Q: What does r²SCAN give for Al5LiSb4Te2 in C2?
A: The modulus of rigidity is 25 GPa and the modulus of elasticity is 63 GPa.